Calculated properties

AlCl3 adsorbed on Al/Ir-terminated IrAl(110) precovered with 15.6 Ir per nm², 1.02 nm² cell / rev-vdW-DF2 (remark: an adsorbed state may be short-lived) / shortest Al–Ir bond length between adsorbate and surface: 2.45 Å / shortest Cl–Ir bond length between adsorbate and surface: 2.46 Å / d_max(Al-Cl) within the adsorbate: 2.30 Å